Simulation summary

r2SCANh run on orthorhombic RbSr3Cu11AuO16 (No. 44) (remark: the magnetic order is undecided) finished: max. atomic moment = 0.67 Bohr magnetons, net magnetization = 0.03 T, ferromagnetic stabilization energy relative to the lowest competing magnetic order = -102 meV per magnetic atom
r2SCAN+U run on MoO2 (I4/m) finished: max. atomic moment = 1.17 Bohr magnetons, net magnetization = 0.53 T, ferromagnetic stabilization energy relative to the lowest competing magnetic order = 34 meV per magnetic atom